Computed values

Task: estimate the DFT (r2SCAN) result for Na2Sn(C2O4)2 [C2/c].
Answer: shear modulus 17 GPa and Young's modulus 41 GPa

Task: estimate the DFT (r2SCAN) result for Ga<sub>2</sub>Ta<sub>4</sub>C [Pbam].
Answer: shear modulus 119 GPa and Young's modulus 299 GPa

Task: estimate the r2SCAN+U result for Mo<sub>12</sub>In<sub>11</sub>CoO<sub>48</sub> [Cm].
Answer: shear modulus 80 GPa and Young's modulus 212 GPa

Task: estimate the DFT (r2SCAN) result for L12 LuAl3 [Pm-3m].
Answer: shear modulus 76 GPa and Young's modulus 178 GPa